DFT results

Si7C6Ge in R3m, #160
functional: r²SCAN+rVV10
remark: doubtful: the k-mesh, or the interpolation on it, may be too coarse
near-Fermi-level density of states (DOS, window half-width ≈ 0.4 eV): 0.113 states/eV per atom

ZrNb2Mo3N6 in P3m1, #156
functional: WC
near-Fermi-level density of states (DOS, window half-width ≈ 0.4 eV): 0.387 states/eV per atom

Bi (bismuth) in P4/nmm, #129
functional: WC
near-Fermi-level density of states (DOS, window half-width ≈ 0.4 eV): 0.572 states/eV per atom

Hf6C5 in C2/m, #12, +2.4% biaxial (001) strain at constant perpendicular cell length
functional: AM05
near-Fermi-level density of states (DOS, window half-width ≈ 0.4 eV): 0.243 states/eV per atom

WS3 (tungsten trisulfide) in P6/mmm, #191
functional: PBE+D3(BJ)
near-Fermi-level density of states (DOS, window half-width ≈ 0.4 eV): 0.533 states/eV per atom
relative energy E_rel (reference: P4/ncc structure): 301.7 meV/atom

CoNi3Si8 in Pmmm, at 5 GPa
functional: r2SCAN
remark: doubtful
near-Fermi-level density of states (DOS, window half-width ≈ 0.4 eV): 0.140 states/eV per atom

TaW2N3 in P-62c, #190, +2.4% biaxial (0001) strain at constant perpendicular cell length
functional: r2SCAN
near-Fermi-level density of states (DOS, window half-width ≈ 0.4 eV): 0.486 states/eV per atom

NbW3O8 in P2/m, #10
functional: r2SCAN
near-Fermi-level density of states (DOS, window half-width ≈ 0.4 eV): 0.355 states/eV per atom